Simulation summary

crystal & space group & theory & bandgap calculated with spin–orbit coupling (SOC) [eV] \\
\hline
trigonal AcSiI & #164 & DFT-HSE06 & 0.00 \\
cubic TiVWCr & #216 & DFT-r2SCAN & 0.00 \\
rhombohedral CdSnSbAs & #160 & r2SCAN+rVV10 & 0.00 \\
tetragonal Zr2RhAu3 & #99 & DFT-r2SCAN & 0.00 \\
monoclinic VMoSb4 & #8 & DFT-r2SCAN & 0.00 \\
tetragonal MgTi2W & #123 & DFT-r2SCAN & 0.00 \\
Pt5TlP & P4/mmm & DFT-HSE06 & 0.00 \\
orthorhombic CaPdBi & #62 & DFT-r2SCAN & 0.00 \\
WMo2 & P-3m1 & DFT-r2SCAN & 0.00 \\
SnTa3Te6 & P63/mcm & r2SCAN+rVV10 & 0.00 \\
cubic Mo3Pt2N & #213 & DFT-r2SCAN & 0.00 \\
orthorhombic Ta2VSb & #40 & DFT-r2SCAN & 0.00 \\
Y3Sb2As & I4/mmm & DFT-HSE06 & 0.00 \\
orthorhombic CaLaIrZn & #38 & DFT-r2SCAN & 0.00 \\
monoclinic Li2SbSe3 & #12 & DFT-HSE06 & 0.00 \\
cubic Nb6MnSn & #200 & DFT-r2SCAN & 0.00 \\
tetragonal Sr2Rh4Ga3Sn & #115 & DFT-r2SCAN & 0.00 \\
Ba2Au2SbAs & P-6m2 & r2SCAN+rVV10 & 0.00 \\
tetragonal Co3IrGa4 & #139 & DFT-r2SCAN & 0.00 \\
hexagonal Hf4AuC2S & #187 & DFT-r2SCAN & 0.00 \\
tetragonal MoAuAl2 & #123 & DFT-r2SCAN & 0.00 \\
tetragonal Y2Ir5InB2 & #127 & DFT-r2SCAN & 0.00 \\
hexagonal MgHf4SnC2 & #187 & DFT-r2SCAN & 0.00 \\
rhombohedral NaPu3Br8 & #166 & r2SCAN+rVV10 & 0.00 \\